{"compound": "single K adatom on a freestanding 1T-SnSe2 monolayer", "method": "HSE06 hybrid DFT", "most stable charge with Fermi level in mid gap [e]": 1, "highest stable charge [e]": 1, "lowest stable charge [e]": 0.00}
{"compound": "vanadium on Mo's site beside O on Se's site in free-standing monolayer 2H-MoSe2", "method": "rev-vdW-DF2", "most stable charge with Fermi level in mid gap [e]": -1}
{"compound": "freestanding 2H-WSe2 (monolayer, 2% biaxial tensile strain) with one adsorbed Ti atom", "method": "HSE06 hybrid DFT", "remark": "a charge is only barely stable", "most stable charge with Fermi level in mid gap [e]": 0.00, "highest stable charge [e]": 2, "lowest stable charge [e]": 0.00}
{"compound": "Cl on N's site beside Cl on N's site in free-standing monolayer h-BN", "method": "rev-vdW-DF2", "most stable charge with Fermi level in mid gap [e]": 0.00}
{"compound": "an adatom of Ga on free-standing monolayer 2H-WS2", "method": "r2SCAN+rVV10", "most stable charge with Fermi level in mid gap [e]": 1}
{"compound": "Os on Pd's site in free-standing monolayer PdSe2 (pentagonal)", "method": "dielectric-dependent range-separated hybrid r2SCAN", "most stable charge with Fermi level in mid gap [e]": 0.00, "highest stable charge [e]": 1, "lowest stable charge [e]": -1}
{"compound": "C on an outer site of N in free-standing monolayer MoSi2N4", "method": "r2SCAN+rVV10", "most stable charge with Fermi level in mid gap [e]": -1}
{"compound": "Al adatom (on Se face) on free-standing Janus 2H-MoSSe monolayer", "method": "HSE06 hybrid DFT", "most stable charge with Fermi level in mid gap [e]": 1, "highest stable charge [e]": 1, "lowest stable charge [e]": 0.00}
{"compound": "Al on Sn's site in free-standing monolayer SnSe (puckered)", "method": "dielectric-dependent range-separated hybrid r2SCAN", "remark": "a further charge may be stable", "most stable charge with Fermi level in mid gap [e]": 1, "highest stable charge [e]": 1, "lowest stable charge [e]": -1}
{"compound": "free-standing 2H-MoS2 monolayer with Zr at the S site", "method": "HSE06 hybrid DFT", "most stable charge with Fermi level in mid gap [e]": 0.00, "highest stable charge [e]": 1, "lowest stable charge [e]": 0.00}